Task: estimate the r²SCAN result for an In atom (neighbours O at 2.05, 2.10, 2.11, 2.13 and 2.14 Å; nearest metal In at 3.19 Å; 3.24 Å from the defect) at interstitial H (charge 0; as H on metal; nearest metals Zn at 1.8 Å, Ga at 3.1 Å, Zn at 3.2 Å, In at 3.2 Å and In at 3.3 Å) in amorphous InGaZnO4 of low density (5.24 g/cm³) (remark: a learned potential made the glass; this form is never the stable one in HSE06).
Answer: spin-up minus spin-down s-electron count in the atomic PAW sphere -0.001 electrons, on-site p spin magnetisation within the PAW radius -0.001 electrons and local d spin magnetization in the PAW sphere 0.000 electrons